According to r²SCAN, monoclinic Sc20Si12C (space group P2/m) has a mean atomic volume of 19.1 Å³/atom. According to r²SCAN, hexagonal LaPd2Sn (space group P6_3/mmc) has a reflectivity at 450 nm of 36 %, a reflectivity at 550 nm of 34 %, a reflectivity at 633 nm of 37 % and a reflectivity at 650 nm of 39 %. At the r²SCAN level, triclinic K2MgCr2O8·2H2O (space group P-1) shows a band-gap shift per unit pressure of 12.0 meV/GPa, a theoretical hydrostatic deformation potential of the gap (dE_g/dlnV) of -0.48 eV, a theoretical V(∂Eg^dir/∂V) of -0.42 eV and a bulk modulus of 39.8 GPa. According to r²SCAN, tetragonal Ca2Pd4GeP3 (space group P-4m2) has a ΔHf of -0.80 eV/atom. According to r²SCAN, Sr3Lu2O5Br2 (space group I4/mmm) has an electron mass m* in the basal (ab) plane of 0.40 m0 and a conduction-band effective mass along c of 0.53 m0. At the r²SCAN level, orthorhombic Zr3NiIr2ZnGa2 (space group Amm2) shows an interband part of Im ε(ω) at a photon energy of 0.5 eV of 98, an interband part of Im ε(ω) at a photon energy of 0.75 eV of 39, an interband part of Im ε(ω) at a photon energy of 1 eV of 23, an interband part of Im ε(ω) at a photon energy of 1.25 eV of 23, an interband part of Im ε(ω) at a photon energy of 1.5 eV of 27 and an interband part of Im ε(ω) at a photon energy of 2 eV of 24. According to r2SCAN+rVV10, triclinic C32H20Cl4F6N4NiS2 (space group P-1) has an occupation n_2p per F atom of 4.9 and a mean energy of the filled fluorine 2p states measured from the valence band edge of -7.45 eV. At the r²SCAN level, cubic MgRh2Bi (space group Fm-3m) shows a mean atomic volume of 16.9 Å³/atom. At the r²SCAN level, tetragonal Ba2NiN2 (space group I4/mmm) shows a theoretical band gap of 1.03 eV. According to r²SCAN, tetragonal YNiIr2B (space group P4/mmm) has an occupation n_4d per Y atom of 2.1, an yttrium 4d band centre (filled states only, Fermi level at zero) of -3.30 eV, an occupation n_3d per Ni atom of 8.9, a nickel 3d band centre (filled states only, Fermi level at zero) of -1.91 eV, an occupation n_5d per Ir atom of 8.0 and an iridium 5d band centre (filled states only, Fermi level at zero) of -3.23 eV. According to r²SCAN, tetragonal ScZn12 (space group I4/mmm) has a N_3d(EF) of Sc in states/(eV·Sc atom) of 0.64 and a N_3d(EF) of Zn in states/(eV·Zn atom) of 0.005. At the r2SCAN+U level, rhombohedral Cs2KMo3F12 (space group R-3m) shows an occupation n_2p per F atom of 5.7 and a mean energy of the filled fluorine 2p states measured from the valence band edge of -4.56 eV.